Computed values

formula & space group & case & method & remark & surface energy γ [J/m^2] \\
\hline
ordered Hg$_{0.2}$Zn$_{0.8}$Se(102) slab & P2$_1$ & - & r2SCAN+rVV10 & - & 0.45 \\
cubic Cs$_3$Sb(311) slab & Fm-3m & - & r2SCAN+rVV10 & may be polar & 0.32 \\
PtTaAs(301) slab & Pnma & - & DFT (PBEsol) & - & 1.19 \\
C$_{16}$TeS$_2$(001) slab & P-1 & - & r2SCAN+rVV10 & - & 0.20 \\
AlIrMn$_6$(011) slab & Amm2 & - & r2SCAN meta-GGA & - & 1.66 \\
Ti3Fe3GaSi2 & P-62m & (10-11) surface & r2SCAN meta-GGA & - & 2.35 \\
Cr$_8$InCd$_3$AsSe$_3$S$_{12}$(010) slab & Pm & - & r2SCAN meta-GGA & - & 0.84 \\
Fe$_4$Mn$_3$CrTi$_3$Zr(001) slab & Cm & - & r2SCAN meta-GGA & - & 2.49 \\
TaSbAs(10-1) slab & C2/m & - & r2SCAN meta-GGA & - & 0.64 \\
BiPO4 & Cmcm & (011) surface & r2SCAN meta-GGA & perhaps lowered by a distortion & 0.50 \\
ordered AuGa$_{1.5}$Al$_{0.5}$(102) slab & P4/mmm & - & r2SCAN meta-GGA & - & 0.95 \\
NbAg$_2$SbO$_6$(001) slab & C2 & - & r2SCAN meta-GGA & - & 0.22 \\
Li$_4$MnP$_2$O$_4$(102) slab & P-42$_1$m & - & r2SCAN meta-GGA & - & 0.78 \\
ReHgCl$_6$(11-26) slab & P-31c & - & r2SCAN+rVV10 & - & 0.20 \\
RuAlSr$_2$O$_6$(211) slab & Fm-3m & - & r2SCAN meta-GGA & - & 1.60 \\
Mo$_3$VLi$_2$N$_6$(11-22) slab & P6$_3$/mcm & - & r2SCAN meta-GGA & - & 2.38 \\
InPd$_{14}$CoTh$_4$(20-3) slab & C2/m & - & DFT (PBEsol) & - & 1.78 \\
BeNi$_2$Si(10-1) slab & P2$_1$ & non-spin-polarized & r2SCAN meta-GGA & - & 2.20 \\
NO$_2$(211) slab & Pnma & - & r2SCAN+rVV10 & - & 0.17 \\
Mn$_4$NbZr(10-14) slab & R3m & - & r2SCAN+rVV10 & - & 2.43 \\
Pt$_4$Ni$_3$(105) slab & I4/mmm & - & r2SCAN meta-GGA & - & 1.92 \\
NaLiLu$_2$N$_8$O$_{24}$(110) slab & P1 & - & r2SCAN meta-GGA & perhaps lowered by a distortion & 0.42 \\
In2SnTe & R3m & (11-23) surface & r2SCAN+rVV10 & - & 0.46 \\
Fr2Nd2MgCdPo6 & P3m1 & (10-10) surface & r2SCAN+rVV10 & perhaps lowered by a distortion & 0.41 \\